DFT results

When AuMoNb2 in P4/mmm, no. 123 is calculated with r2SCAN, the electronic DOS in a window of about ±0.2 eV centered on the Fermi energy is 0.839 states/eV per atom, the ⟨v_F⟩ is 3.789 10⁵ m/s, the direction-averaged Drude plasma frequency is 5.047 eV, the ab-plane unscreened plasma frequency is 4.929 eV, the ħω_p,c is 5.276 eV and the ρ × λ (directional average) is 9.045 10⁻¹⁶ Ω m².